Calculated properties

Formula	System	Functional	Remark	Harmonic wavenumber of the guest with the glass held still (highest mode) [cm-1]
amorphous SiO2	one He atom, at one cell's lowest site, centred 3.07 Å from the nearest atom of the undisturbed glass, closest contact He to O 3.07 Å, at rest	r²SCAN+rVV10	a learned potential made the glass	90